r2SCAN+U (on a learned potential's structures, which DFT didn't relax again where its forces were small, with any size correction from that potential's own relaxations) predicts that monoclinic CsFeF$_3$ (space group C2/c, monoclinic) has a V_F hopping barrier E$_{mig}$ for the easiest percolating pathway of 0.627 eV.
PBEsol gives monoclinic ScGaO$_3$ (space group C2/m, monoclinic) a modulus of rigidity of 65 GPa and a Young's modulus of 171 GPa.
r²SCAN gives a (111)-oriented surface of orthorhombic Sc$_5$Zr$_5$Ga$_6$ (space group Amm2, orthorhombic) a γ$_{surf}$ of 1.69 J/m2.
r²SCAN gives the (001) surface of LaSnO (space group P4/nmm) a r2SCAN energy change on adsorption of NH$_3$ without dissociation of -0.78 eV.